* a 6-atom Mo cluster on Ag(111), lowest form found, unreacted with the surface: r2SCAN+rVV10 (remark: this method missed its lab check; rests on an intact structure that is metastable against reacting with the surface; the program warned about an electronic state) dissociation energy for loss of one atom as an isolated adatom 2.34 eV
* CsCl-type RuTi, structure optimized with r2SCAN: r2SCAN with spin–orbit coupling + Boltzmann transport with a constant relaxation time (remark: the same calculation in r2SCAN missed its lab check on Hall coefficients for a constant mean free path) ordinary R_H at 295 K (low-field limit, negative if electron-like) 4.70 ×10⁻¹⁰ m³/C